Simulation summary

When CaRuRhZn3 [P6/mmm, hexagonal] is calculated with the learned potential PET-MAD, at its own relaxed structure and not DFT's, the MLIP-relaxed volume is 16.70 Å³/atom, the MLIP formation energy (MLIP-relaxed structures) is -0.306 eV atom⁻¹ and the energy relative to competing phases from a machine-learning potential at its own optimized geometries is 65 meV per atom.